Simulation summary

Within HSE12+SOC, orthorhombic cesium palladium chloride (CsPdCl3) (Ibam) is found to have a calculated band gap of 3.7 eV.
Within SCAN+rVV10, the (110) face of cubic intermetallic W3Cr (Fm-3m) (4.4 Å film) is found to have a calculated band gap of 0.0 eV.
Within M06-SX, tetragonal scandium aluminum vanadium oxide (ScAlV2O8) (I-4m2) is found to have a calculated band gap of 4.8 eV.
Within hybrid DFT (HSE06), a (010) film of titanium vanadium carbide (Ti3V2C5) (about 8 Å thick, with Ta for the outermost Ti) is found to have a calculated band gap of 0.0 eV.
Within hybrid DFT (HSE06), a (110) film of MoP (molybdenum phosphide) (about 8 Å thick, with N for the outermost P) is found to have a calculated band gap of 0.0 eV.
The (100) surface of Hf2Zr2CN (Cmmm) (15.1 Å film) was studied in GAM, where its calculated band gap equals 0.0 eV.
Within r²SCAN+SOC, the (110) face of tetragonal ruthenium iridium silicide (Ru2IrSi3) (P4/mmm) (10.4 Å film) is found to have a calculated band gap of 0.0 eV.
The (010) face of monoclinic MgCd2STe2 (Cm) (8.8 Å film) was studied in DFT (PBEsol), where its calculated band gap equals 1.9 eV.
Within hybrid DFT (HSE06), a (001) film of intermetallic Au2Ag8Zn (about 12 Å thick (on the ordered crystal's own axes), with Mg for the outermost Ag) is found to have a calculated band gap of 0.0 eV.
trigonal magnesium nickel telluride (MgNi5Te6) (P-31m) was studied in DFT-LDA, where its calculated band gap equals 0.0 eV.
The (010) face of orthorhombic intermetallic Co4PdNi (Amm2) (5.1 Å film) was studied in hybrid DFT (HSE06), where its calculated band gap equals 0.0 eV.
The (101) face of tetragonal intermetallic Rh5InAl4 (P4/mmm) (8.7 Å film) was studied in hybrid DFT (HSE06), where its calculated band gap equals 0.0 eV.